| Crystal | Space group | System | experiment | Theory | Remark | Theoretical band-gap energy [eV] |
|---|---|---|---|---|---|---|
| GaAl4As5 | Imm2 | - | - | N12 | - | 1.5 |
| monoclinic In₂AlPTe₃ | Cm | - | - | r²SCAN | - | 0.3 |
| MnFeInGa | Pmmm | -3% biaxial strain in the (010) plane | - | PBEsol | doubtful: it relaxed to a cell whose proportions differ from the given one's by over 8% | 0.0 |
| BeMgCd2Te4 | P-42m | -0.8% biaxial strain in the (001) plane | - | HSE06 | - | 2.3 |
| rhombohedral NaLuS₂ | R3̄m | -1.5% biaxial strain in the (0001) plane | - | mBJ | - | 3.4 |
| Rh2Ni2AsP | P4mm | - | - | MS-PBEl | - | 0.0 |
| rhombohedral ordered In₀.₇₅Al₀.₂₅As₀.₇₅P₀.₂₅ | R3m | - | - | LDA | - | 0.2 |
| rhombohedral Ca₃Ta₂O₈ | R3̄m | - | - | r²SCAN | - | 4.8 |
| rhombohedral ordered In₀.₆Al₀.₄As | R3m | - | - | r2SCAN50 | - | 3.4 |
| rhombohedral ordered HgS₀.₄Se₀.₂Te₀.₄ | R3m | - | - | r²SCAN | - | 0.0 |
| trigonal In₃GaAl₂N₆ | P3m1 | - | - | SCAN0 | - | 2.5 |
| 1T-VSe2 | P-3m1 | - | - | HSE06 | - | 0.0 |
| tetragonal ordered Cd₀.₅Hg₀.₂₅Zn₀.₂₅Se | P4̄m2 | - | - | DD-r2SCANH | - | 1.3 |
| triclinic ordered Ag₂Te₀.₇₅Se₀.₂₅ | P1 | - | - | B3LYP | - | 0.6 |
| monoclinic LiSn₂I₅ | C2 | -1% uniaxial strain along [100] | - | HSE06 | - | 1.7 |
| trigonal Y₂O₂Se | P3̄m1 | +1.2% biaxial strain in the (0001) plane | - | r²SCAN | - | 2.7 |
| Zr2GeTiO8 | I-4 | on the lattice of Zr2GeSiO8 | - | PBEsol | - | 3.3 |
| tetragonal HfZrTaCu | I4/mmm | - | - | HSE06 | - | 0.0 |
| cubic Sr₄Ag | Pm3̄m | - | - | WC | - | 0.0 |
| tetragonal Ag₂InBS₄ | I4̄ | on the lattice of Ag2GaBS4 | - | optB88-vdW | - | 1.3 |
| rhombohedral Y₅AlSb₆ | R3 | on the lattice of In5AlSb6 | - | r2SCAN-L | - | 1.2 |
| hexagonal Ga₂C | P6₃/mmc | - | - | PBEsol | - | 0.0 |
| tetragonal Mg₂IrSi₂ | P4/mbm | - | - | HSE06 | - | 0.0 |
| moganite (SiO₂) | C2/c | +1% biaxial strain in the (010) plane | unstrained SiO2 (phase not stated): band gap 9.0 eV (300 K) | PBEsol+D3 | - | 5.8 |